Simulation summary

Q: What does rev-vdW-DF2 give for HfS3 [P21/m, No. 11] (+3% uniaxial strain along [100], other dimensions held) (remark: doubtful)?
A: The direction-averaged hole mass mh (harmonic mean) is 0.765 m0.

Q: What does OFR2 give for GeSb6S10 [R-3m, No. 166] (+3% biaxial strain in the (0001) plane)?
A: The calculated VBM–CBM gap is 0.20 eV.

Task: estimate the HSE06+D3 result for Kr [Fm-3m, No. 225].
Answer: calculated lowest direct band-gap energy E_dir 8.647 eV
In experiments on Kr (solid, Fm-3m), the band gap is 11.61 eV.

Task: estimate the HISS result for NpNi2Si2 [I4/mmm, No. 139].
Answer: net magnetization 0.00 Bohr magnetons per atom

Q: What does r2SCAN give for ordered W1.5Mo1.5Pt [P-4m2, No. 115] (+1.2% biaxial strain in the (001) plane)?
A: The density of states within about 0.2 eV of the Fermi energy is 0.770 states/eV per atom, the strain energy is 4.010 meV/atom and the average in-plane normal stress (+ tensile, − compressive) is 3.576 GPa.

Q: What does PBEsol give for W2GaC [R3m, No. 160] (on the lattice of Nb2GaC)?
A: The bulk modulus is 140 GPa.

Task: estimate the PBEsol result for Au8AgIn2 [C2/m, No. 12].
Answer: density of states within about 0.4 eV of the Fermi energy 0.297 states/eV per atom

Q: What does PBEsol give for SrIn2S4 [I422, No. 97]?
A: The total (electronic + ionic) dielectric constant is 12.4.